Computed values

| formula | system | method | remark | result |
|---|---|---|---|---|
| low-cristobalite SiO2(101) carrying 4.9 single silanol (≡Si–OH) sites per nm² | etch step (*O)SiF2(CH3) + HF(g) → *OH + SiF3(CH3)(g) (HF breaking the last Si-O back bond), simulation box with 1.63 nm² in-plane area | r2SCAN+rVV10 | - | Si-F distance at the transition state (a bond that the reaction forms) 1.89 Å; O-H distance at the transition state (a bond that the reaction forms) 1.14 Å; scissile F–H bond length in the transition structure 1.23 Å; scissile Si–O bond length in the transition structure 1.76 Å; ν_imag(TS) (lower bound) 652 cm⁻¹ |
| 4H-SiC(0001) slab whose top-layer Si atoms are each capped with a single H | etch step (*C)3Si• + CHF3(g) → (*C)3SiF + CHF2(g) (the dangling bond taking F from CHF3), simulation box with 0.98 nm² in-plane area | r2SCAN+rVV10 | on the hexagonally stacked one of this polytype's two terraces | Si-F distance at the transition state (a bond that the reaction forms) 2.10 Å; scissile F–C bond length in the transition structure 1.66 Å; ν_imag(TS) (lower bound) 699 cm⁻¹ |